DFT results

compound	system	functional	remark	result
clean molybdenum (110) surface	H2O adsorbed on a full inhibitor layer of acetic acid (bound by AcOH → C2H3O* + O* + ½ H2; 3.9 per nm²), 1.54 nm² cell, gas at 10 Pa	transition-state theory on optB88-vdW//r2SCAN+rVV10	r2SCAN+rVV10 missed its lab check on layers' densities and losses	log10(θ) at adsorption-desorption equilibrium for the intact molecule, 250 °C, reactions ignored -6.6
amorphous HfO2 with 6.7 OH/nm²	bis(ethylcyclopentadienyl)ruthenium adsorbed on a full inhibitor layer of butylphosphonic acid (bound by BuPO3H2 + OH* → PC4H10O3* + H2O; 3.3 per nm²), 1.19 nm² cell, gas at 10 Pa	transition-state theory on optB88-vdW//r2SCAN+rVV10	not checked against measurements; one patch of a glass that a learned potential made; with estimated vibrations	log10(θ) at adsorption-desorption equilibrium for the intact molecule, 250 °C, reactions ignored -5.0
amorphous SiO2 with 4.1 OH/nm²	Mo(CO)6 adsorbed on a full inhibitor layer of CF3COOH (bound by CF3COOH + OH* → C2O2F3* + H2O; 3.4 per nm²), less one molecule per cell,, 1.45 nm² cell, gas at 10 Pa	transition-state theory on optB88-vdW//r2SCAN+rVV10	not checked against measurements; one patch of a glass that a learned potential made; the slab has a lower form; with estimated vibrations	log10(θ) at adsorption-desorption equilibrium for the intact molecule, 250 °C, reactions ignored -5.5
amorphous TiO2 with 4.1 OH/nm²	tricarbonyl(trimethylenemethane)ruthenium adsorbed on a full inhibitor layer of trimethoxy(propyl)silane (bound by Si(nPr)(OMe)3 + H* → SiC5H13O2* + CH4O; 2.0 per nm²), 1.46 nm² cell, gas at 10 Pa	transition-state theory on rev-vdW-DF2//r2SCAN+rVV10	not checked against measurements; one patch of a glass that a learned potential made; with estimated vibrations	log10(θ) at adsorption-desorption equilibrium for the intact molecule, 250 °C, reactions ignored -8.8
amorphous Si3N4 with 4.3 NH2 and 4.3 NH per nm²	tetrakis(dimethylamido)molybdenum adsorbed, 1.16 nm² cell, gas at 10 Pa	transition-state theory on rev-vdW-DF2//r2SCAN+rVV10	not checked against measurements; one patch of a glass that a learned potential made; the reference surface relaxed to a lower form; the slab has a lower form	log10(θ) at adsorption-desorption equilibrium for the intact molecule, 250 °C, reactions ignored -8.6
bare TiN(100)	tricarbonyl(trimethylenemethane)ruthenium adsorbed on a full inhibitor layer of hexafluoroacetylacetone (enol) (bound by Hhfac → C5HO2F6* + ½ H2; 2.8 per nm²), less one molecule per cell,, 1.78 nm² cell, gas at 10 Pa	transition-state theory on rev-vdW-DF2//r2SCAN+rVV10	not checked against measurements; its electronic state is in doubt; with estimated vibrations	log10(θ) at adsorption-desorption equilibrium for the intact molecule, 250 °C, reactions ignored -10.5
clean ruthenium (0001) surface	bis(ethylcyclopentadienyl)ruthenium adsorbed on a full inhibitor layer of aniline (bound by aniline → C6H6N* + ½ H2; 1.9 per nm²), less one molecule per cell,, 1.57 nm² cell, gas at 10 Pa	transition-state theory on r2SCAN+rVV10	not checked against measurements; with estimated vibrations	log10(θ) at adsorption-desorption equilibrium for the intact molecule, 250 °C, reactions ignored 0.0
clean copper (111) surface	TaCl5 adsorbed on a full inhibitor layer of aniline (bound by aniline → C6H6N* + ½ H2; 5.4 per nm²), less one molecule per cell,, 1.48 nm² cell, gas at 10 Pa	transition-state theory on optB88-vdW//r2SCAN+rVV10	not checked against measurements; with estimated vibrations	log10(θ) at adsorption-desorption equilibrium for the intact molecule, 400 °C, reactions ignored -9.1
clean tungsten (110) surface	(cyclopentadienyl)tris(dimethylamido)hafnium adsorbed on a full inhibitor layer of thiophene (bound by thiophene → C4H4S*; 2.7 per nm²), less one molecule per cell,, 1.48 nm² cell, gas at 10 Pa	transition-state theory on optB88-vdW//r2SCAN+rVV10	not checked against measurements; its electronic state is in doubt; with estimated vibrations	log10(θ) at adsorption-desorption equilibrium for the intact molecule, 250 °C, reactions ignored -5.1
amorphous Al2O3 with 7.2 OH per nm²	pentanenitrile adsorbed, 1.11 nm² cell, gas at 10 Pa	transition-state theory on ωB97M-V//r2SCAN+rVV10	not checked against measurements; one patch of a glass that a learned potential made; the slab has a lower form	log10(θ) at adsorption-desorption equilibrium for the intact molecule, 250 °C, reactions ignored -2.9
hydroxylated m-ZrO2(-111), bridging OH coverage 4.5 nm⁻²	MoO2Cl2 adsorbed on a full inhibitor layer of bis(dimethylamino)dimethylsilane (bound by SiMe2(NMe2)2 + H* → SiC4H12N* + C2H7N; 2.3 per nm²), 1.33 nm² cell, gas at 10 Pa	transition-state theory on HSE06-D3(BJ)//r2SCAN+rVV10	not checked against measurements; the reference layer relaxed to a lower form; with estimated vibrations	log10(θ) at adsorption-desorption equilibrium for the intact molecule, 400 °C, reactions ignored -9.9
amorphous MoO3 with 4.1 OH per nm² (a model of molybdenum's native oxide)	MoCl5 adsorbed on a full inhibitor layer of ethanol (bound by EtOH + OH* → C2H5O* + H2O; 3.4 per nm²), 1.46 nm² cell, gas at 10 Pa	transition-state theory on r2SCAN+rVV10	not checked against measurements; one patch of a glass that a learned potential made; with estimated vibrations	log10(θ) at adsorption-desorption equilibrium for the intact molecule, 400 °C, reactions ignored -2.2
clean (001) surface of C54-type TiSi2	tetrakis(dimethylamido)hafnium adsorbed on a full inhibitor layer of butylphosphonic acid (bound by BuPO3H2 → PC4H10O3* + H*; 3.8 per nm²), 1.57 nm² cell, gas at 10 Pa	transition-state theory on rev-vdW-DF2//r2SCAN+rVV10	not checked against measurements; the slab has a lower form; with estimated vibrations	log10(θ) at adsorption-desorption equilibrium for the intact molecule, 250 °C, reactions ignored -9.1